{"compound": "orthorhombic strontium digermanide", "method": "HSE06 hybrid DFT", "computed band gap [eV]": 0.7}